DFT results

Crystal	Method	Remark	E$_{seg}$ relative to the same defect in bulk TiN (negative = bound) [eV]
diffusion of the N vacancy along the Σ5 (210)[001] symmetric tilt grain boundary in rock-salt TiN	RPBE	not checked against measurements	0.00